DFT results

formula, space group, system, functional, remark, result
HfTaNiSi2, C2/m, "(010) surface, 5.7 Å film", DFT (LDA), doubtful: it includes the strain energy of another functional's geometry, surface energy 2.95 J/m2
chalcopyrite CuAlSe2, "I-42d, #122", "C-on-Se substitution, 3.12% C substitution", DFT (LDA), -, largest spin moment on one atom 0.000 μB